r2SCAN+rVV10 run on cubic HfO2(110) with a cubic GaAs(110) overlayer finished: work of separation = 0.773 J/m², shortest distance across = 1.85 Å, interface dipole = 1.80 eV
r2SCAN+rVV10 run on cubic BaO(100) with a tetragonal Mo2B(001) overlayer (remark: this method failed a lab check: work of separation) finished: work of separation = 1.35 J/m²
r2SCAN+rVV10 run on hexagonal MoS2(0001) with a cubic CaS(100) overlayer finished: work of separation = 0.355 J/m², shortest distance across = 3.45 Å, interface dipole = -0.142 eV
r2SCAN+rVV10 run on tetragonal ZrO2(001) with a β-Ta2N(10-10) overlayer (remark: this method failed a lab check: work of separation) finished: work of separation = 3.14 J/m²